In1 Nb12 Pt3 (space group Pmmm, orthorhombic) by r²SCAN -> reflectivity for light of wavelength 450 nm 65 %, reflectivity for light of wavelength 550 nm 64 %, reflectivity for light of wavelength 633 nm 65 %, reflectivity for light of wavelength 650 nm 66 %
Al2 Pt4 Th1 Ti1 (space group R-3m, rhombohedral) by r²SCAN -> reflectivity for light of wavelength 450 nm 48 %, reflectivity for light of wavelength 550 nm 53 %, reflectivity for light of wavelength 633 nm 57 %, reflectivity for light of wavelength 650 nm 57 %